DFT results

Q: What does r2SCAN (VASP) give for In on Si's site at the single Shockley stacking fault (3,1) on (0001) in SiC in P63mc (4H polytype, Zhdanov numbers counted towards the Si face, charge -1, relative to its hexagonal site in the bulk on the polar fault's lower-energy side) (remark: not checked against measurements; uncertain by about 0.005 eV from the potential step across the fault)?
A: The site energy at 0.9 Å from the fault center toward the anion face (cubic stacking) is 0.026 eV, the site energy at 1.6 Å from the fault center toward the cation face (hexagonal stacking) is -0.068 eV, the site energy at 3.5 Å from the fault center toward the anion face (cubic stacking) is 0.048 eV, the site energy at 4.1 Å from the fault center toward the cation face (hexagonal stacking) is -0.052 eV and the site energy at 13.5 Å from the fault center toward the anion face (cubic stacking) is 0.044 eV.

Task: estimate the RPBE on rescaled r2SCAN geometries (VASP) result for Ru replacing Al at the coherent twin interface with (111) twin plane in aluminum (Al) in Fm-3m (bulk site taken as the zero of energy) (remark: not checked against measurements; the reference site may not be converged).
Answer: E_site at d = 0.0 Å from the fault center (hexagonal layer) 0.022 eV, site energy at 2.3 Å from the fault center (cubic stacking) 0.200 eV and site energy at 4.6 Å from the fault center (cubic stacking) -0.013 eV

Task: estimate the PBEsol on rescaled r2SCAN geometries (VASP) result for Al on Ga's site at the antiphase boundary on (110) in GaAs in F-43m (after sliding sideways from the ideal structure, charge 0, relative to its site in the bulk) (remark: not checked against measurements).
Answer: site energy ΔE with a coordination shell of 1 Ga and 3 As, 0.9 Å from the central plane of the planar defect 0.235 eV, site energy at 3.0 Å from the fault center with 4 As neighbors 0.010 eV and site energy at 5.0 Å from the fault center with 4 As neighbors 0.003 eV

Q: What does HSE06 on r2SCAN geometries (VASP) give for interstitial K at the intrinsic stacking fault on (111) in Ge in Fd-3m (charge +1, relative to its lowest site in the bulk) (remark: not checked against measurements)?
A: The site energy at 1.6 Å from the fault center with 6 Ge neighbors is -1.258 eV.

Q: What does HSE06 on r2SCAN geometries (VASP) give for calcium on a gallium site at an antiphase domain boundary lying on (110) in gallium(III) phosphide (GaP) in F-43m (after in-plane rigid-body translation from the ideal structure, charge state -1, relative to the same site in the bulk) (remark: not checked against measurements; the reference site may not be converged)?
A: The site energy ΔE with a coordination shell of 3 P and 1 Ga, 0.9 Å from the central plane of the planar defect is 0.464 eV and the site energy at 2.9 Å from the fault center with 4 P neighbors is -0.340 eV.

Q: What does HSE06 on r2SCAN geometries (VASP) give for Te on Si's site at the intrinsic stacking fault on (111) in Si in Fd-3m (charge 0, relative to its site in the bulk) (remark: not checked against measurements)?
A: The E_site at d = 0.4 Å from the fault center (hexagonal layer) is -0.173 eV and the E_site at d = 2.8 Å from the fault center (hexagonal layer) is 0.046 eV.

Q: What does r2SCAN (VASP) give for Ti on Al's site at the intrinsic stacking fault on (111) in AlP in F-43m (charge +1, relative to its site in the bulk on the polar fault's lower-energy side) (remark: not checked against measurements; uncertain by about 0.005 eV from the potential step across the fault)?
A: The site energy at 0.4 Å from the fault center toward the cation face (hexagonal stacking) is 0.001 eV, the relative energy of the site in a hexagonally stacked layer 2.8 Å from the fault centre towards the anion-terminated face is 0.035 eV, the E_seg (cubic stacking, 3.6 Å from the fault midplane toward the cation face) is -0.010 eV, the site energy at 5.9 Å from the fault center toward the anion face (cubic stacking) is 0.066 eV and the E_seg (cubic stacking, 9.9 Å from the fault midplane toward the cation face) is 0.000 eV.